Computed values

formula	system	method	remark	result
wurtzite zinc(II) oxide	Pt at the Zn position, net spin 0 μB at charge 0 and 1 μB at charge -1, in a metastable form at charge 0	HISS	such values missed their lab check	spectral width of the emission at T = 0 K (h⁺ capture, initial q = -1) 0.41 eV
homogeneous gas-phase protolytic reaction between RhH2Cl and H2 producing RhH3 and HCl	-	CCSD(T)//ωB97X-D3(BJ)	the same calculation in ωB97M-V missed its lab check on transition metals' reaction enthalpies	ΔrH(298 K) 19.4 kJ mol⁻¹